1. SrCu2Sb2 [P4/nmm], r2SCAN structure: PBEsol + Boltzmann transport with a constant mean free path (remark: not checked against measurements) orbital MR (B ⊥ I, Bλ = 100 T nm, three-axis average) 3.7 %, orbital MR (B ⊥ I, Bλ = 1000 T nm, three-axis average) 110 %, ordinary (orbital) longitudinal magnetoresistance averaged over three axes at a field–mean-free-path product of 100 T nm 0.59 %, ordinary (orbital) longitudinal magnetoresistance averaged over three axes at a field–mean-free-path product of 1000 T nm 9.2 %
2. amorphous HfO₂ bearing 6.7 OH groups per square nanometer, Br atom (bonded to Hf; accepting an H bond from O; one of 3 alike) of intact adsorbed HfBr4, coverage 0.84 per nm²: r2SCAN ΔSCF on r2SCAN+rVV10 geometries (remark: not checked against measurements; one small patch, and a learned potential made the glass) E_B(Br 3d5/2) − E_B(Br 3d5/2, Br bonded to Hf in HfBr₄ gas) -2.96 eV, initial-state term of ΔE_B(Br 3d5/2) relative to Br attached to Hf in HfBr₄ gas -1.99 eV, core-hole screening part of the Br 3d5/2 CLS relative to Br bonded to Hf in an isolated HfBr₄ molecule -0.97 eV
3. (1̄11) face of β-ZrF₄, reaction Zr(hfac)2* + 2 F* → Zr vacancy + ZrF2(hfac)2(g) at a top Zr atom (originally bonded to 6 F), 1.80 nm² cell: HSE06-D3(BJ)//r2SCAN+rVV10 (remark: not checked against measurements) energy required for desorption of the etch product 2.11 eV
4. cubic diamond (carbon), interstitial H complexed with the C self-interstitial, charge 0, spin 1/2, about Cs symmetry, nucleus: C with 4 C at 1.50 to 1.56 Å, 2.21 Å from the atom with the most spin, mean of 2 alike: r2SCAN on HSE06 geometries Voronoi spin population of the atom 0.032 electrons
5. GaN(0001) with an overlayer of HfO₂, Hf atom (bonded to 8 O at 2.09 to 2.74 Å; 3.0 Å into the amorphous HfO2 from the interface at the N face (000-1) of GaN) in a stack: r2SCAN ΔSCF on HSE06 geometries (remark: atoms' shifts narrowly missed their lab check; one small model of the interface; the frozen core made Hf's shifts 21% too large in test molecules) Hf 4f BE shift (reference: mean peak position inside the amorphous HfO₂ film) 0.63 eV
6. bare Ru(0001) versus β-Si3N4(0001) with 6.0 OH and 6.0 NH per nm², initial uptake of dicarbonyl(cyclopentadienyl)(ethyl)ruthenium with no inhibitor, precursor at 10 Pa: transition-state theory on r2SCAN+rVV10 (no better than guessing on published processes) (remark: this method missed its lab check on sticking probabilities; first steps on ideal surfaces, not a film's selectivity; the slab has a lower form; this approach missed its lab check on selectivity; uptake on Ru(0001) may be too high) log10 of the uptake rate on Ru(0001) over that on hydroxylated Si₃N₄ at 150 °C 12.9, log10 of the uptake rate on Ru(0001) over that on hydroxylated Si₃N₄ at 250 °C 11.4, log10 of the uptake rate on Ru(0001) over that on hydroxylated Si₃N₄ at 350 °C 10.4
7. gas-phase SeO(OH)₂ fragmenting into Se(OH)₂ and atomic oxygen: ωB97M-V//ωB97X-D3(BJ) (remark: not checked against measurements) energy required to break the bond at T = 0 K 4.03 eV
8. a-In-Ga-O (cation ratio In:Ga = 1:5), O atom (bonded to 2 Ga; to 3 Ga without the defect; 1.82 Å from the defect) at an O vacancy (charge 0; the missing O was bonded to 3 Ga; nearest metals Ga at 1.5 Å, Ga at 1.8 Å, Ga at 2.1 Å, Ga at 3.2 Å and Ga at 3.5 Å): HSE06 on r2SCAN geometries (remark: such values missed their lab check; a learned potential made the glass) nuclear quadrupole coupling constant C_Q of ¹⁷O -6.94 MHz
9. the gas-phase dissociative electron attachment e⁻ + Cu(OAc) → Cu + OAc⁻: r2SCAN-D4//ωB97X-D3(BJ) (remark: not checked against measurements) 0 K thermochemical threshold energy 0.28 eV
10. fcc Ir Σ3(112)[11̄0] symmetric tilt GB with Cl solute, 1.38 solute atoms per nm²: r2SCAN meta-GGA (remark: this method missed its lab check) ΔE_seg of the lowest-energy segregation site vs. the most stable bulk Ir site (negative = favourable) -1.72 eV
11. SiH₂I₂* dissociation to SiHI₂* + H* over Si-terminated TiSi(210) (lattice constants b < c < a): RPBE//rev-vdW-DF2 (remark: not checked against measurements; a bond is so stretched that an adsorbate may be little more than its pieces) reaction energy E_rxn, non-interacting separate adsorbates -0.13 eV
12. Si(100)-(2×1) with F-saturated dimers (1 F on each dimer Si), one impact of a neutral 25 eV Ar atom, incident along the normal, aimed at a point 0.1 Å from the middle of the widest gap between the top atoms, on a line that passes 1.89 Å from Si 1.2 Å below the top and 0.15 Å from Si 2.5 Å below the top, slab at 0 K: r2SCAN molecular dynamics (remark: the slab is thin for this impact; one trajectory, not a mean) end-of-run kinetic energy of the non-escaping atoms at t = 556 fs 2.46 eV, end-of-run PE gain (after 556 fs) 11.04 eV, total energy absorbed by the damping that represents the bulk at the final time of 556 fs 11.25 eV
13. S at the Σ5 (210)[001] symmetric tilt grain boundary in fcc Cu, substituting for Cu, 7.0 solute atoms per nm²: LAK + Landauer transport (remark: the same calculation in r2SCAN missed its lab check on pure metals' clean boundaries; the solute changed the boundary's structure) solute-induced increase in specific grain boundary resistance 0.831 fΩ m², areal resistance 0.977 fΩ m², mean electron reflectance 53.0 %, Landauer G/A 0.5424 ×10¹⁵ S/m²
14. monoclinic InGaZnO₄ (IGZO) [P2/m], Mn substituting for Ga, Ga and Zn ordered in rows, charge +2, spin 1, about Cs symmetry, nucleus: Ga with 5 O at 1.85 to 2.09 Å, 3.35 Å from the atom with the most spin, mean of 2 alike: PBEsol on HSE06 geometries ⁶⁹Ga quadrupole coupling constant 29.6 MHz, Voronoi spin population of the atom 0.001 electrons
15. H2O2 adsorbed on bare TiN(100), coverage 0.86 per nm², intact: RPBE (remark: at best metastable, as a reacted form is lower in r2SCAN+rVV10) shortest O-Ti bond length between adsorbate and surface 2.40 angstrom
16. pseudomorphic Ta on TiN(111), with a full layer of O in the places of the next N, 2 monolayers: r2SCAN+rVV10 (remark: an idealized termination) work function Φ 4.88 eV, shortest distance between the first layer and substrate O atoms 2.26 angstrom, net Bader charge per atom of the first layer 0.68 e, size of the outermost atomic layer's Hirshfeld spin moment, per atom 0.00 μ_B, top-layer ε_d relative to E_F 1.14 eV
17. freestanding (011)-oriented Hf₀.₅Zr₀.₅O₂ thin film 8 cation layers thick, cut from the ferroelectric orthorhombic Pca2_1 phase, polar axis c, Hf and Zr in alternate planes, with 3 × (O replaced by NH) on each face per 37 Å² cell: r2SCAN+rVV10 (remark: not checked against measurements; it may have no barrier to the lower form; only metastable) mean distance from NH to its 3 neighboring cations at the surface with negative polarization charge 2.25 angstrom, average net Bader charge of 3-fold cation-coordinated NH at the negative polar surface -1.21 e, mean distance from NH₂ to its 2 neighboring cations at the surface with negative polarization charge 2.36 angstrom, average net Bader charge of 2-fold cation-coordinated NH₂ at the negative polar surface -0.66 e, mean M–(μ_3-O) bond distance on the face with negative bound charge 2.15 angstrom, mean QTAIM charge of O coordinated by 3 cations at the negative-polarization surface -1.32 e
18. isolated F⁰–Si⁰ atom pair, lowest electronic state found, relative to the separate atoms: scalar-relativistic r2SCAN (remark: not checked against measurements) interaction energy at a separation of 1.4 Å -5.122 eV
19. appearance of Cl⁺ from gaseous TiCl(NH₂)₃ under electron impact (co-products: Ti(NH₂)₃ + 2 e⁻): PBE0-D3(BJ)//ωB97X-D3(BJ) (remark: not checked against measurements) 0 K thermochemical threshold energy 17.44 eV
20. C₂H₆* on Al-terminated Al₃Ta(110): RPBE//rev-vdW-DF2 (remark: the same calculation in rev-vdW-DF2 missed its lab check) E_ads (negative if bound) 0.08 eV, E_form using CH₄ gas and H₂ gas as references 0.91 eV
21. the reaction CCHCH2CCCHCHC* → CCH2CHC* + CCHCHC* on Rh(211): r2SCAN+rVV10//rev-vdW-DF2 (remark: not checked against measurements; the slab's lower magnetic state isn't used) reaction energy E_rxn, non-interacting separate adsorbates -0.24 eV
22. the reaction MoCp2Cl2* + Al(CH3)3* → MoCp2Cl* + Al(CH3)3Cl* on Mo(110): RPBE//rev-vdW-DF2 (remark: this method puts whole depositions too far uphill; a pose with a barely broken bond is lower) reaction energy E_rxn, non-interacting separate adsorbates -1.85 eV
23. cubic InAs (indium(III) arsenide) [F4̄3m], As-site Ge at the (111) ISF, charge -1: r2SCAN (VASP) germanium Bader net charge at the nearest site to the fault plane -0.5 e, d_min(Ge–In) at the site closest to the fault plane 2.589 angstrom, distance of the Ge atom from its nominal position when occupying the site nearest the fault plane 0.00 angstrom, Q_Bader(Ge), far from the fault -0.5 e, d_min(Ge–In) far from the fault 2.588 angstrom, off-center displacement of Ge far from the fault 0.00 angstrom
24. diffusion of the Cu self-interstitial along the metastable form of the Σ5 (310)[001] symmetric tilt grain boundary in θ-CuAl2: DFT (PBEsol) (remark: not checked against measurements; metastable, as the host can rebuild around the defect) migration barrier along [001] 0.15 eV
25. one Fe atom on free-standing graphene with a divacancy whose 4 rim atoms are replaced by N: rev-vdW-DF2 on r2SCAN+rVV10 geometries (remark: the same calculation in r2SCAN+rVV10 missed its lab check) E_ads at the most favorable site, referenced to the isolated atom, positive for binding 7.38 eV, energy at the most stable site relative to an adatom on the pristine sheet -6.83 eV
26. rhombohedral lanthanum aluminum oxide, F substituting for O, in its lowest form at each charge: r2SCAN meta-GGA (remark: rough, as the host's stress is far from linear; not checked against measurements) relaxation volume at charge +1, Fermi level at the top of the valence band 0.9 Å3, relaxation volume for q = +1, E_F at the CBM 0.0 Å3, dE_f/dε_∥ ((001) biaxial strain, tension positive, charge state +1, E_F = E_VBM) -17 meV/%, strain derivative of the defect formation energy for uniaxial stress along [100] (tensile strain positive), charge state +1, E_F at the VBM, minimum over defect orientations -8 meV/%, max. dE_f/dε over orientations (uniaxial stress ∥ [100], tensile ε > 0, q = +1, E_F = E_VBM) -2 meV/%
27. cubic InSb (indium(III) antimonide) [F4̄3m], (111) CTB, a rotation twin, under 3% tensile strain along the plane's normal, counting the work against that constant stress: HSE06 on r2SCAN geometries (remark: the cell has little or no gap) fault-induced potential step ΔV (electron potential energy), crossing towards the cation face -0.001 eV
28. bare Ru(0001) surface, reaction [C3H7O]* + HfCl4 → Cl* + [C3H7O]HfCl3* at a full inhibitor layer of isopropanol (bound by iPrOH → C3H7O* + ½ H2; 3.8 per nm²), less one molecule per cell,, 1.57 nm² cell: rev-vdW-DF2//r2SCAN+rVV10 (remark: not checked against measurements; a higher saddle may lie on the way; an unconfirmed saddle) transition-state energy relative to the separated reactants -2.73 eV, activation barrier from the adsorbed state 0.20 eV
29. amorphous SiO₂ surface bearing 4.1 OH groups per nm², tetrakis(dimethylamido)hafnium adsorbed on a full inhibitor layer of pivalic acid (bound by tBuCOOH + OH* → C5H9O2* + H2O; 2.8 per nm²), less one molecule per cell,, 1.45 nm² cell, gas at 10 Pa: transition-state theory on ωB97M-V//r2SCAN+rVV10 (remark: not checked against measurements; one patch of a glass that a learned potential made; the slab has a lower form; with estimated vibrations) log10 of the equilibrium site occupancy (fraction of sites) by the intact molecule at 250 °C, neglecting reactions -5.7
30. gas-phase reaction Pd(iPr-fmd)2 → Pd(iPr-fmd) + iPr-fmd, iPr-fmd: N,N'-diisopropylformamidinato: PBE0-D3(BJ) minimum Pd-N distance to the leaving ligand in the reactant 2.044 angstrom, r_max(Pd–N), leaving ligand, reactant 2.076 angstrom, total Wiberg-Mayer bond order to the leaving ligand 0.85, total Bader charge of the departing ligand in the reactant complex -0.37 e, electronic dissociation energy to frozen fragments 377 kJ/mol
31. uncovered TiN(100) compared with amorphous SiO₂ having an OH density of 4.1 nm⁻², initial uptake of tricarbonyl(1,3-cyclohexadiene)ruthenium after the inhibitor (dimethylamino)trimethylsilane (100 Pa; a layer with a one-molecule gap in each cell wherever it stays), precursor at 10 Pa: transition-state theory on r2SCAN+rVV10 (no better than guessing on published processes) (remark: this method missed its lab check on sticking probabilities; first steps on ideal surfaces, not a film's selectivity; one patch of a glass that a learned potential made; the limits are for a further step that takes 1 s or no time; the slab has a lower form; this approach missed its lab check on selectivity; uptake on SiO2 is rough; uptake on TiN(100) may be too high) lower limit of the base-10 logarithm of the rate of uptake on TiN(100) relative to that on SiO₂ at 150 °C 16.8, lower limit of the base-10 logarithm of the rate of uptake on TiN(100) relative to that on SiO₂ at 250 °C 13.3, upper end of the estimated range of log10 of the TiN(100)-to-SiO₂ uptake rate ratio at 150 °C 19.4, upper end of the estimated range of log10 of the TiN(100)-to-SiO₂ uptake rate ratio at 250 °C 19.6
32. gas-phase electron-impact dissociative ionization e + ZnHCl → ZnCl⁺ + H + 2e: r2SCAN-D4//ωB97X-D3(BJ) (remark: not checked against measurements) 0 K thermochemical threshold energy 12.47 eV